Relaxed structures from a DFT study of these cases:
- the reaction Ga(hfac)2* + F* + Hhfac(g) → Ga(hfac)3* + HF(g) at a top Ga atom (originally bonded to 6 F) on GaF3(01-12) at its sixfold site
- the reaction Ga(hfac)3* → Ga vacancy + Ga(hfac)3(g) at a top Ga atom (originally bonded to 6 F) on GaF3(01-12) at its sixfold site
- the reaction Ga* + 3 F* → Ga vacancy + GaF3(g) at a top Ga atom (originally bonded to 6 F) on GaF3(01-12) at its sixfold site
- the reaction Ga* + 3 F* + 3 Hhfac(g) → Ga vacancy + Ga(hfac)3(g) + 3 HF(g) at a top Ga atom (originally bonded to 6 F) on GaF3(01-12) at its sixfold site
- the vacancy left by removing a top Ga atom (originally bonded to 6 F) and 3 F on GaF3(01-12) at its sixfold site
- the etch reaction GaF3(s) + 3 Hhfac(g) → Ga(hfac)3(g) + 3 HF(g) of bulk GaF3 (R-3c)
- a top Ga atom (originally bonded to 6 F) carrying 2 hfac (the surface has 2 F fewer) on GaF3(01-12) at its sixfold site
- a top Ga atom (originally bonded to 6 F) carrying 3 hfac (the surface has 3 F fewer) on GaF3(01-12) at its sixfold site

They can include metastable forms and reference structures, such as a clean host or a free molecule. Learned potentials proposed many of the starting structures, and made any amorphous part.

A slab (C15F159Ga48H3O6), relaxed in r2SCAN+rVV10 with the first 56 atoms held:
231
Lattice="14.2072 0 0 0.9766 14.1736 0 0 0 30" pbc="T T F"
F 6.819 0.623 6
F 13.922 0.623 6
F 3.511 4.167 6.001
F 10.614 4.166 6
F 7.306 7.71 6
F 14.411 7.71 6
F 3.999 11.253 6
F 11.103 11.253 6
F 2.131 0.551 7.268
F 9.235 0.551 7.268
F 4.355 1.89 7.332
F 11.459 1.89 7.331
F 5.927 4.095 7.269
F 13.031 4.095 7.268
F 1.047 5.433 7.332
F 8.151 5.433 7.331
F 2.62 7.638 7.269
F 9.723 7.638 7.268
F 4.843 8.977 7.332
F 11.947 8.977 7.331
F 6.415 11.182 7.269
F 13.519 11.181 7.269
F 1.536 12.52 7.332
F 8.639 12.52 7.331
Ga 0.254 0.226 7.605
Ga 7.357 0.226 7.605
Ga 4.05 3.77 7.606
Ga 11.153 3.77 7.605
Ga 0.742 7.313 7.606
Ga 7.846 7.313 7.605
Ga 4.538 10.857 7.606
Ga 11.642 10.857 7.605
Ga 3.792 0.278 8.02
Ga 10.896 0.278 8.02
Ga 0.484 3.821 8.02
Ga 7.588 3.821 8.02
Ga 4.28 7.365 8.02
Ga 11.384 7.365 8.02
Ga 0.973 10.908 8.02
Ga 8.076 10.908 8.02
F 7.137 2.047 8.249
F 14.241 2.047 8.249
F 2.252 3.317 8.225
F 9.355 3.317 8.225
F 3.829 5.591 8.25
F 10.933 5.591 8.249
F 6.048 6.86 8.226
F 13.151 6.86 8.225
F 7.626 9.134 8.249
F 14.729 9.134 8.25
F 2.74 10.403 8.226
F 9.844 10.403 8.225
F 4.318 12.678 8.249
F 11.421 12.678 8.249
F 6.536 13.947 8.225
F 13.639 13.947 8.225
F 4.549 3.444 9.479
F 11.66 3.46 9.484
F 1.267 7 9.463
F 8.357 7.011 9.485
F 5.05 10.543 9.485
F 12.176 10.534 9.459
F 1.754 14.07 9.466
F 8.852 14.079 9.466
F 3.399 0.89 9.703
F 10.53 0.873 9.715
F 7.186 4.449 9.682
F 14.309 4.394 9.711
F 3.943 7.971 9.722
F 11.02 7.966 9.712
F 7.691 11.512 9.701
F 14.817 11.517 9.71
F 8.106 2.239 10.839
F 4.824 5.778 10.801
F 10.063 11.53 10.816
F 5.764 0.892 10.854
F 12.873 0.885 10.879
F 1.015 2.224 10.871
F 2.451 4.41 10.865
F 9.566 4.431 10.874
F 11.91 5.785 10.896
F 6.269 7.982 10.904
F 13.373 7.989 10.881
F 1.513 9.327 10.869
F 8.61 9.324 10.896
F 2.967 11.499 10.888
F 5.283 12.875 10.913
F 12.415 12.879 10.873
Ga 0.469 0.46 11.214
Ga 7.574 0.469 11.224
Ga 4.26 4.033 11.246
Ga 0.971 7.551 11.226
Ga 11.858 11.104 11.205
Ga 11.371 4.012 11.256
Ga 8.067 7.555 11.267
Ga 4.762 11.071 11.256
Ga 4.018 0.492 11.447
Ga 7.799 4.02 11.409
Ga 8.32 11.111 11.449
Ga 11.128 0.472 11.494
Ga 0.717 4 11.484
Ga 4.546 7.518 11.505
Ga 11.624 7.566 11.478
Ga 1.209 11.096 11.471
F 2.222 0.063 11.843
F 9.322 0.053 11.831
F 10.827 2.295 11.848
F 6.005 3.59 11.811
F 13.123 3.581 11.845
F 0.407 5.832 11.77
F 7.509 5.835 11.805
F 2.727 7.113 11.807
F 9.819 7.141 11.841
F 11.322 9.4 11.829
F 6.518 10.672 11.822
F 13.607 10.687 11.823
F 0.924 12.931 11.84
F 8.006 12.934 11.811
F 3.741 2.307 11.874
F 4.263 9.343 11.91
F 0.093 1.094 12.999
F 7.219 1.077 13
F 11.042 4.611 13.043
F 3.895 4.733 12.97
F 0.687 8.179 13.009
F 4.426 11.708 13.037
F 11.499 11.763 12.969
F 7.67 8.132 13.062
F 4.61 0.205 13.225
F 1.243 3.572 13.235
F 8.265 3.647 13.159
F 5.085 6.958 13.234
F 12.181 7.238 13.226
F 1.763 10.78 13.215
F 8.921 10.8 13.168
F 11.637 0.135 13.267
F 1.046 5.868 14.225
F 8.522 5.952 14.326
F 6.786 11.79 14.325
F 12.427 9.548 14.429
F 9.17 13.102 14.402
F 2.496 0.856 14.479
F 9.555 1.099 14.522
F 11.844 2.409 14.53
F 6.041 4.796 14.534
Ga 4.309 5.718 14.536
F 3.008 7.273 14.529
F 10.053 8.097 14.457
F 13.87 11.629 14.465
F 1.966 13.051 14.522
Ga 0.652 0.676 14.675
Ga 7.779 0.715 14.729
F 13.322 4.392 14.669
Ga 1.185 7.635 14.712
Ga 5.047 11.199 14.701
Ga 12.058 11.342 14.656
Ga 11.496 4.219 14.802
Ga 8.252 7.805 14.786
F 5.456 9.513 14.849
Ga 7.868 4.292 14.898
Ga 4.275 0.477 15.048
Ga 8.557 11.366 14.995
Ga 11.344 0.68 15.143
Ga 1.04 4.192 15.078
Ga 11.851 7.806 15.057
Ga 1.475 11.257 15.077
F 7.385 2.468 15.247
F 2.973 4.476 15.195
F 6.119 0.188 15.342
F 9.752 3.838 15.295
F 1.222 9.368 15.316
F 8.105 9.584 15.282
F 13.226 0.313 15.428
F 11.328 5.979 15.386
F 13.681 7.424 15.419
F 3.322 10.938 15.367
F 10.421 10.922 15.363
F 0.727 2.325 15.488
F 11.919 13.005 15.453
F 4.857 12.922 15.56
F 4.236 1.808 16.161
F 7.365 7.287 16.193
O 4.647 6.183 16.34
F 8.173 11.851 16.631
F 7.775 4.68 16.668
F 11.533 8.409 16.678
F 1.063 11.701 16.716
F 8.354 0.126 16.815
F 11.001 1.164 16.791
F 0.82 4.657 16.754
F 1.72 7.253 16.796
F 3.49 8.557 16.847
F 11.886 3.954 16.998
C 3.853 6.261 17.332
C 2.953 7.511 17.428
F 12.53 5.859 17.869
O 7.696 2.312 18.008
F 8.922 9.064 17.986
C 7.885 0.008 18.118
O 5.741 4.211 18.114
C 11.767 4.811 18.1
H 10.567 7.25 18.052
F 7.583 13.841 18.073
C 10.284 5.147 18.323
C 9.865 6.466 18.303
C 3.718 5.368 18.376
Ga 7.643 4.161 18.53
O 9.589 4.114 18.558
C 4.633 4.35 18.664
C 8.556 6.813 18.659
F 2.627 7.814 18.674
F 6.942 8.558 18.714
F 9.573 13.238 18.694
C 7.969 1.372 18.798
C 8.239 8.308 18.844
O 7.603 6.039 18.948
H 2.883 5.499 19.05
F 12.249 4.125 19.123
F 2.974 3.022 19.725
F 5.009 2.278 19.757
C 4.257 3.381 19.806
F 8.608 8.661 20.093
C 8.158 1.425 20.175
O 7.519 3.708 20.412
H 8.42 0.525 20.708
C 7.868 2.585 20.881
F 4.452 3.971 20.995
C 7.885 2.559 22.416
F 8.338 1.396 22.896
F 6.644 2.749 22.88
F 8.664 3.538 22.883

A slab (C15F159Ga48H3O6), relaxed in r2SCAN+rVV10 with the first 56 atoms held:
231
Lattice="14.2072 0 0 0.9766 14.1736 0 0 0 30" pbc="T T F"
F 6.819 0.623 6
F 13.922 0.623 6
F 3.511 4.167 6.001
F 10.614 4.166 6
F 7.306 7.71 6
F 14.411 7.71 6
F 3.999 11.253 6
F 11.103 11.253 6
F 2.131 0.551 7.268
F 9.235 0.551 7.268
F 4.355 1.89 7.332
F 11.459 1.89 7.331
F 5.927 4.095 7.269
F 13.031 4.095 7.268
F 1.047 5.433 7.332
F 8.151 5.433 7.331
F 2.62 7.638 7.269
F 9.723 7.638 7.268
F 4.843 8.977 7.332
F 11.947 8.977 7.331
F 6.415 11.182 7.269
F 13.519 11.181 7.269
F 1.536 12.52 7.332
F 8.639 12.52 7.331
Ga 0.254 0.226 7.605
Ga 7.357 0.226 7.605
Ga 4.05 3.77 7.606
Ga 11.153 3.77 7.605
Ga 0.742 7.313 7.606
Ga 7.846 7.313 7.605
Ga 4.538 10.857 7.606
Ga 11.642 10.857 7.605
Ga 3.792 0.278 8.02
Ga 10.896 0.278 8.02
Ga 0.484 3.821 8.02
Ga 7.588 3.821 8.02
Ga 4.28 7.365 8.02
Ga 11.384 7.365 8.02
Ga 0.973 10.908 8.02
Ga 8.076 10.908 8.02
F 7.137 2.047 8.249
F 14.241 2.047 8.249
F 2.252 3.317 8.225
F 9.355 3.317 8.225
F 3.829 5.591 8.25
F 10.933 5.591 8.249
F 6.048 6.86 8.226
F 13.151 6.86 8.225
F 7.626 9.134 8.249
F 14.729 9.134 8.25
F 2.74 10.403 8.226
F 9.844 10.403 8.225
F 4.318 12.678 8.249
F 11.421 12.678 8.249
F 6.536 13.947 8.225
F 13.639 13.947 8.225
F 4.562 3.435 9.462
F 11.648 3.468 9.492
F 1.279 6.997 9.456
F 8.351 7.021 9.497
F 5.055 10.529 9.476
F 12.179 10.536 9.46
F 1.75 14.07 9.469
F 8.847 14.097 9.478
F 3.394 0.891 9.699
F 10.537 0.875 9.716
F 7.196 4.441 9.692
F 14.279 4.404 9.696
F 3.926 7.969 9.719
F 11.018 7.962 9.714
F 7.704 11.509 9.705
F 14.821 11.514 9.711
F 2.437 4.408 10.805
F 4.806 5.78 10.804
F 10.075 11.536 10.82
F 5.768 0.901 10.86
F 12.877 0.889 10.894
F 1.002 2.226 10.858
F 8.103 2.249 10.881
F 9.554 4.44 10.898
F 11.903 5.789 10.907
F 6.266 7.983 10.927
F 13.372 7.998 10.875
F 1.521 9.328 10.853
F 8.616 9.327 10.91
F 2.969 11.495 10.88
F 5.283 12.869 10.867
F 12.424 12.885 10.876
Ga 0.471 0.457 11.223
Ga 4.244 4.013 11.215
Ga 0.968 7.56 11.206
Ga 4.773 11.073 11.241
Ga 11.868 11.109 11.209
Ga 7.571 0.477 11.252
Ga 11.359 4.017 11.269
Ga 8.072 7.564 11.287
Ga 4.022 0.479 11.436
Ga 0.708 4.005 11.448
Ga 7.786 4.03 11.439
Ga 11.129 0.476 11.498
Ga 4.535 7.524 11.487
Ga 11.625 7.571 11.481
Ga 1.219 11.095 11.476
Ga 8.332 11.119 11.462
F 14.606 5.843 11.733
F 2.221 0.065 11.849
F 9.325 0.055 11.837
F 3.727 2.299 11.847
F 5.984 3.609 11.814
F 13.12 3.593 11.843
F 7.498 5.851 11.817
F 2.716 7.13 11.842
F 11.327 9.403 11.829
F 6.527 10.671 11.817
F 13.619 10.683 11.822
F 0.926 12.924 11.845
F 8.003 12.939 11.816
F 10.825 2.3 11.853
F 9.825 7.148 11.863
F 4.258 9.343 11.894
F 3.807 4.715 12.914
F 0.127 1.089 13.013
F 7.212 1.071 13.039
F 0.704 8.217 12.993
F 4.431 11.7 13.006
F 11.537 11.769 12.975
F 11.017 4.616 13.06
F 7.691 8.143 13.091
F 4.564 0.123 13.186
F 1.271 3.583 13.188
F 8.228 3.695 13.205
F 5.001 6.967 13.246
F 12.206 7.234 13.225
F 1.769 10.749 13.224
F 8.962 10.829 13.171
F 11.651 0.162 13.272
F 1.157 5.891 14.093
F 6.845 11.805 14.303
F 8.471 5.99 14.379
F 12.465 9.542 14.373
F 9.214 13.145 14.419
F 9.562 1.142 14.516
F 11.847 2.446 14.549
F 5.992 4.83 14.496
Ga 4.279 5.654 14.454
F 10.093 8.108 14.518
F 13.907 11.59 14.514
F 1.945 13.043 14.492
F 13.319 4.487 14.561
Ga 0.634 0.671 14.71
F 2.465 0.857 14.746
Ga 1.239 7.641 14.654
Ga 5.099 11.232 14.666
Ga 12.092 11.337 14.663
Ga 7.781 0.747 14.785
Ga 11.49 4.247 14.821
F 3.053 7.227 14.821
Ga 8.282 7.857 14.827
F 5.488 9.535 14.78
Ga 4.331 0.561 15.011
Ga 0.997 4.23 14.983
Ga 7.848 4.324 14.969
Ga 8.603 11.419 15.01
Ga 11.333 0.7 15.144
F 4.591 2.283 15.119
Ga 11.92 7.818 15.052
Ga 1.534 11.243 15.092
F 3.006 4.543 15.224
F 7.421 2.504 15.299
F 8.129 9.645 15.285
F 6.134 0.176 15.412
F 0.61 2.401 15.397
F 9.731 3.926 15.356
F 11.373 6.013 15.411
F 13.783 7.381 15.404
F 1.351 9.309 15.38
F 3.377 10.948 15.359
F 10.46 10.917 15.368
F 4.899 12.958 15.436
F 11.939 13.014 15.435
F 13.217 0.315 15.455
F 4.912 6.202 16.306
F 7.462 7.39 16.291
F 0.849 4.77 16.643
F 8.244 11.952 16.639
F 7.529 4.758 16.706
F 11.741 8.476 16.668
F 1.129 11.686 16.73
F 8.364 0.377 16.834
F 11.017 1.18 16.797
F 11.964 3.914 16.896
F 3.906 0.528 17.226
F 2.079 1.683 17.544
F 3.066 6.35 17.525
H 2.901 3.926 17.611
C 4.354 6.134 17.679
F 12.735 5.739 17.841
F 9.299 9.196 17.861
C 11.89 4.752 18.039
O 7.592 2.556 18.122
C 3.832 3.747 18.127
H 10.952 7.277 18.124
F 7.591 14.052 18.074
C 7.876 0.243 18.154
C 3.195 1.298 18.166
C 4.73 4.769 18.269
C 10.44 5.203 18.258
C 10.175 6.557 18.332
F 4.921 7.141 18.275
O 9.638 4.234 18.397
C 4.133 2.441 18.633
Ga 7.693 4.416 18.668
C 8.904 7.013 18.701
F 9.575 13.469 18.706
C 7.981 1.604 18.849
O 5.848 4.752 18.869
C 8.707 8.532 18.858
F 7.424 8.859 18.895
F 12.311 3.989 19.029
O 7.905 6.315 18.995
F 2.883 0.466 19.134
O 5.048 2.092 19.353
F 9.279 8.927 20.012
C 8.371 1.631 20.18
O 7.927 3.947 20.535
H 8.685 0.719 20.66
C 8.269 2.799 20.932
C 8.592 2.757 22.433
F 9.626 3.569 22.69
F 8.916 1.528 22.849
F 7.543 3.178 23.141
